First-principles data

With transition-state theory on rev-vdW-DF2//r2SCAN+rVV10, we obtain for the reaction [C4H9S]* + Hf(OiPr)4 → OiPr* + [C4H9S]Hf(OiPr)3 (Hf(OiPr)4 = tetraisopropoxohafnium) at a full inhibitor layer of butanethiol (bound by BuSH → C4H9S* + ½ H2; 5.7 per nm²), less one molecule per cell, on bare Ru(0001) surface (1.57 nm² supercell, gas pressure 10 Pa) (remark: not checked against measurements; a structure isn't fully relaxed; from a constrained structure, not a true saddle; the final products' energy is unknown; with estimated vibrations) a log10 of the net rate per site in s⁻¹, ignoring competing reactions (150 °C) of -58.7, a log10 of the net rate per site in s⁻¹, ignoring competing reactions (250 °C) of -48.4 and a log10 of the net rate per site in s⁻¹, ignoring competing reactions (350 °C) of -41.4. With transition-state theory on ωB97M-V//r2SCAN+rVV10, we obtain for the reaction [C2H2N3]* + Ru(tmm)(CO)3 → [C2H2N3]Ru(tmm)(CO)2* + CO (Ru(tmm)(CO)3 = tricarbonyl(trimethylenemethane)ruthenium) at a full inhibitor layer of 1,2,4-triazole (bound by triazole + OH* → C2H2N3* + H2O; 3.4 per nm²), less one molecule per cell, on OH-terminated amorphous SiO2 (4.1 OH nm⁻²) (1.45 nm² supercell, gas pressure 10 Pa) (remark: not checked against measurements; from a constrained structure, not a true saddle; one patch of a glass that a learned potential made; the slab has a lower form; with estimated vibrations) a log10 of the net rate per site in s⁻¹, ignoring competing reactions (150 °C) of -17.6, a log10 of the net rate per site in s⁻¹, ignoring competing reactions (250 °C) of -14.4 and a log10 of the net rate per site in s⁻¹, ignoring competing reactions (350 °C) of -12.2. Calculations on the reaction Ru(CO)3(tmm·H)* + H2 → RuH(CO)3* + tmm·H2 on β-Si3N4(0001) with 6.0 OH and 6.0 NH per nm², carrying the product of O-H* + Ru(tmm)(CO)3 → O-Ru(CO)3(tmm·H)* (1.50 nm² supercell, gas pressure 10 Pa) with transition-state theory on ωB97M-V//r2SCAN+rVV10 (remark: not checked against measurements; the slab has a lower form; with estimated vibrations) yield a log10 of the net rate per site in s⁻¹, ignoring competing reactions (150 °C) of -13.7, a log10 of the net rate per site in s⁻¹, ignoring competing reactions (250 °C) of -10.5, a log10 of the net rate per site in s⁻¹, ignoring competing reactions (350 °C) of -8.4 and a log10 of the net rate per site in s⁻¹, ignoring competing reactions (450 °C) of -6.8. Calculations on the reaction O-H* + BuCCH → O-(BuCCH·H)* (BuCCH = 1-hexyne) on amorphous HfO2 with 6.7 OH per nm² (1.19 nm² cell, gas at 10 Pa) with transition-state theory on r2SCAN+rVV10 (remark: this method missed its lab check on sticking probabilities; a lower path may exist; one patch of a glass that a learned potential made) yield a log10 of the net rate per site in s⁻¹, ignoring competing reactions (150 °C) of -9.9, a log10 of the net rate per site in s⁻¹, ignoring competing reactions (250 °C) of -8.4, a log10 of the net rate per site in s⁻¹, ignoring competing reactions (350 °C) of -7.4 and a log10 of the net rate per site in s⁻¹, ignoring competing reactions (450 °C) of -6.6. Calculations on the reaction O-H* + MoOF4 → O-MoOF3* + HF at a full inhibitor layer of acetic acid (bound by AcOH + OH* → C2H3O2* + H2O; 5.4 per nm²), less one molecule per cell, on OH-terminated amorphous Al2O3 (7.2 OH nm⁻²) (1.11 nm² supercell, gas pressure 10 Pa) with transition-state theory on optB88-vdW//r2SCAN+rVV10 (remark: not checked against measurements; one patch of a glass that a learned potential made; the reference layer relaxed to a lower form; the slab has a lower form; with estimated vibrations) yield a log10 of the net rate per site in s⁻¹, ignoring competing reactions (250 °C) of -6.2, a log10 of the net rate per site in s⁻¹, ignoring competing reactions (400 °C) of -5.0 and a log10 of the net rate per site in s⁻¹, ignoring competing reactions (550 °C) of -4.2. With transition-state theory on HSE06-D3(BJ)//r2SCAN+rVV10, we obtain for the reaction RuCpEt(CO)2 → Ru(C5H5)(CO)2* + Et* (opening one of the surface's Si-Si bonds; RuCpEt(CO)2 = dicarbonyl(cyclopentadienyl)(ethyl)ruthenium) on Si(100)-(2×1), with one H on each dimer atom (1.18 nm² cell, gas at 10 Pa) (remark: r2SCAN+rVV10 missed its lab check on sticking probabilities; with estimated vibrations) a log10 of the net rate per site in s⁻¹, ignoring competing reactions (150 °C) of -20.1, a log10 of the net rate per site in s⁻¹, ignoring competing reactions (250 °C) of -16.4, a log10 of the net rate per site in s⁻¹, ignoring competing reactions (350 °C) of -13.8 and a log10 of the net rate per site in s⁻¹, ignoring competing reactions (450 °C) of -11.9. Calculations on the reaction MoCl5 → MoCl4* + Cl* at a full inhibitor layer of butanethiol (bound by BuSH → C4H9S* + ½ H2; 6.1 per nm²), less one molecule per cell, on bare Cu(111) surface (1.48 nm² supercell, gas pressure 10 Pa) with transition-state theory on rev-vdW-DF2//r2SCAN+rVV10 (remark: not checked against measurements; each molecule is taken to wait as the bound ion; from a constrained structure, not a true saddle; includes a rearrangement of the surface; the adsorbed precursor is ionized, so this holds only at about one per cell; the inhibitors move aside, over an unknown barrier; the product can fall back, so it assumes a further step that takes 1 s; the top may be a constrained point on the way into the layer; with estimated vibrations) yield a log10 of the net rate per site in s⁻¹, ignoring competing reactions (250 °C) of -1.1, a log10 of the net rate per site in s⁻¹, ignoring competing reactions (400 °C) of -3.8 and a log10 of the net rate per site in s⁻¹, ignoring competing reactions (550 °C) of -5.6. Calculations on the reaction N-H* + GeCl4 → N-GeCl3* + HCl on amorphous Si2N2O (1.7 NH2/nm², 3.4 OH/nm², 3.4 NH/nm²) (1.18 nm² supercell, gas pressure 10 Pa) with transition-state theory on optB88-vdW//r2SCAN+rVV10 (remark: r2SCAN+rVV10 missed its lab check on sticking probabilities; includes a surface proton's move; its edge-sharing tetrahedra may be unusually reactive; one patch of a glass that a learned potential made; the slab has a lower form) yield a log10 of the net rate per site in s⁻¹, ignoring competing reactions (150 °C) of -0.4, a log10 of the net rate per site in s⁻¹, ignoring competing reactions (250 °C) of -0.5, a log10 of the net rate per site in s⁻¹, ignoring competing reactions (350 °C) of -0.6 and a log10 of the net rate per site in s⁻¹, ignoring competing reactions (450 °C) of -0.6. With transition-state theory on optB88-vdW//r2SCAN+rVV10, we obtain for the reaction MoOCl4 → MoOCl3* + Cl* at a full inhibitor layer of bis(dimethylamino)dimethylsilane (bound by SiMe2(NMe2)2 → SiC6H17N2* + ½ H2; 2.0 per nm²), less one molecule per cell, on bare Mo(110) (1.54 nm² cell, gas at 10 Pa) (remark: not checked against measurements; other bonds change too; with estimated vibrations) a log10 of the net rate per site in s⁻¹, ignoring competing reactions (250 °C) of 4.2, a log10 of the net rate per site in s⁻¹, ignoring competing reactions (400 °C) of 4.1 and a log10 of the net rate per site in s⁻¹, ignoring competing reactions (550 °C) of 4.0. With transition-state theory on ωB97M-V//r2SCAN+rVV10, we obtain for the reaction HfCl4 → HfCl3* + Cl* at a full inhibitor layer of (dimethylamino)trimethylsilane (bound by SiMe3(NMe2) + H* → SiC3H9* + C2H7N; 3.4 per nm²) on OH-terminated amorphous InGaZnO4 (6.9 OH nm⁻²) (1.16 nm² supercell, gas pressure 10 Pa) (remark: not checked against measurements; from a constrained structure, not a true saddle; one patch of a glass that a learned potential made; the product can fall back, so it assumes a further step that takes 1 s; the slab has a lower form; with estimated vibrations) a log10 of the net rate per site in s⁻¹, ignoring competing reactions (150 °C) of -19.0, a log10 of the net rate per site in s⁻¹, ignoring competing reactions (250 °C) of -18.0 and a log10 of the net rate per site in s⁻¹, ignoring competing reactions (350 °C) of -17.4. With transition-state theory on optB88-vdW//r2SCAN+rVV10, we obtain for the reaction C2H5O* → C2H4 + O* + H* at a full inhibitor layer of ethanol (bound by EtOH + OH* → C2H5O* + H2O; 4.7 per nm²) on OH-terminated amorphous Ta2O5 (4.7 OH nm⁻²) (lateral cell area: 1.27 nm²) (remark: r2SCAN+rVV10 missed its lab check on layers' densities and losses; one patch of a glass that a learned potential made; the loss may only thin the layer; the slab has a lower form) a log10 of the net rate per site in s⁻¹, ignoring competing reactions (150 °C) of -9.1, a log10 of the net rate per site in s⁻¹, ignoring competing reactions (250 °C) of -4.9, a log10 of the net rate per site in s⁻¹, ignoring competing reactions (350 °C) of -2.1 and a log10 of the net rate per site in s⁻¹, ignoring competing reactions (450 °C) of 0.0. Calculations on the reaction [C6H5N]H* + HfCl4 → [C6H5N]HfCl3* + HCl at a full inhibitor layer of aniline (bound by aniline + OH* → C6H6N* + H2O; 2.3 per nm²), less one molecule per cell, on hydroxylated m-ZrO2(-111), bridging OH coverage 4.5 nm⁻² (1.33 nm² supercell, gas pressure 10 Pa) with transition-state theory on optB88-vdW//r2SCAN+rVV10 (remark: not checked against measurements; a higher saddle may lie on the way; from a constrained structure, not a true saddle; with estimated vibrations) yield a log10 of the net rate per site in s⁻¹, ignoring competing reactions (150 °C) of -5.0, a log10 of the net rate per site in s⁻¹, ignoring competing reactions (250 °C) of -1.5 and a log10 of the net rate per site in s⁻¹, ignoring competing reactions (350 °C) of 0.8. Calculations on the reaction N-H* + MoO2Cl2 → N-MoOCl2(OH)* on NH-terminated TiN(111) (a full NH monolayer on the sites of the next N layer) (0.93 nm² supercell, gas pressure 10 Pa) with transition-state theory on optB88-vdW//r2SCAN+rVV10 (remark: r2SCAN+rVV10 missed its lab check on sticking probabilities; crowded by its periodic images; the adsorbed molecule is an ion; the product can fall back, so it assumes a further step that takes 1 s) yield a log10 of the net rate per site in s⁻¹, ignoring competing reactions (150 °C) of -0.2, a log10 of the net rate per site in s⁻¹, ignoring competing reactions (250 °C) of -2.6, a log10 of the net rate per site in s⁻¹, ignoring competing reactions (350 °C) of -4.4 and a log10 of the net rate per site in s⁻¹, ignoring competing reactions (450 °C) of -5.7. With transition-state theory on HSE06-D3(BJ)//r2SCAN+rVV10, we obtain for the reaction O-[C3H9Si]* + HfCl4 → O-HfCl3* + [C3H9Si]Cl at a full inhibitor layer of (dimethylamino)trimethylsilane (bound by SiMe3(NMe2) + H* → SiC3H9* + C2H7N; 2.8 per nm²), less one molecule per cell, on Cu2O(100) with 5.6×10¹⁴ cm⁻² bridging OH (copper native oxide model) (1.43 nm² supercell, gas pressure 10 Pa) (remark: not checked against measurements; with estimated vibrations) a log10 of the net rate per site in s⁻¹, ignoring competing reactions (150 °C) of -14.7, a log10 of the net rate per site in s⁻¹, ignoring competing reactions (250 °C) of -9.4 and a log10 of the net rate per site in s⁻¹, ignoring competing reactions (350 °C) of -6.1.